Calculated properties

When BaAuSe2 (P4mm) is calculated with r2SCAN+rVV10, the 400–700 nm absorption cross section per volume of a sphere in water in the small-particle limit is 23 μm²/μm³ and the 700–1350 nm absorption cross section per volume of a sphere in water in the small-particle limit is 9.1 μm²/μm³. We ran r2SCAN on Mg14SiBi (Amm2) and found that its 400–700 nm absorption cross section per volume of a sphere in water in the small-particle limit is 6.7 μm²/μm³ and its 700–1350 nm absorption cross section per volume of a sphere in water in the small-particle limit is 1.5 μm²/μm³. When EuAuCd (Pnma) is calculated with r2SCAN, the 400–700 nm absorption cross section per volume of a sphere in water in the small-particle limit is 25 μm²/μm³ and the 700–1350 nm absorption cross section per volume of a sphere in water in the small-particle limit is 5.2 μm²/μm³. When La5Bi4Sb (I4/m) is calculated with r2SCAN+rVV10, the 400–700 nm absorption cross section per volume of a sphere in water in the small-particle limit is 11 μm²/μm³ and the 700–1350 nm absorption cross section per volume of a sphere in water in the small-particle limit is 4.7 μm²/μm³. We ran r2SCAN on ThPt2 (I4/mmm) and found that its 400–700 nm absorption cross section per volume of a sphere in water in the small-particle limit is 9.2 μm²/μm³ and its 700–1350 nm absorption cross section per volume of a sphere in water in the small-particle limit is 5.6 μm²/μm³. We ran r2SCAN on Sc2S (P63/mmc) and found that its 400–700 nm absorption cross section per volume of a sphere in water in the small-particle limit is 20 μm²/μm³ and its 700–1350 nm absorption cross section per volume of a sphere in water in the small-particle limit is 6.9 μm²/μm³. When Ga (C2/m) is calculated with r2SCAN, the 400–700 nm absorption cross section per volume of a sphere in water in the small-particle limit is 3.7 μm²/μm³ and the 700–1350 nm absorption cross section per volume of a sphere in water in the small-particle limit is 1.5 μm²/μm³. When V4W4Mo3 (C2/m) is calculated with r2SCAN, the 400–700 nm absorption cross section per volume of a sphere in water in the small-particle limit is 11 μm²/μm³ and the 700–1350 nm absorption cross section per volume of a sphere in water in the small-particle limit is 3.9 μm²/μm³. When MgIrSn4 (I4/mcm) is calculated with r2SCAN, the 400–700 nm absorption cross section per volume of a sphere in water in the small-particle limit is 11 μm²/μm³ and the 700–1350 nm absorption cross section per volume of a sphere in water in the small-particle limit is 3.3 μm²/μm³. When AgAu4Zn3 (I4/mmm) is calculated with r2SCAN, the 400–700 nm absorption cross section per volume of a sphere in water in the small-particle limit is 21 μm²/μm³ and the 700–1350 nm absorption cross section per volume of a sphere in water in the small-particle limit is 1.2 μm²/μm³. When Cu2AuGe (Pnma) is calculated with r2SCAN, the 400–700 nm absorption cross section per volume of a sphere in water in the small-particle limit is 16 μm²/μm³ and the 700–1350 nm absorption cross section per volume of a sphere in water in the small-particle limit is 3.5 μm²/μm³. When Ta3Pd2 (I4/mmm) is calculated with r2SCAN, the 400–700 nm absorption cross section per volume of a sphere in water in the small-particle limit is 11 μm²/μm³ and the 700–1350 nm absorption cross section per volume of a sphere in water in the small-particle limit is 4.9 μm²/μm³.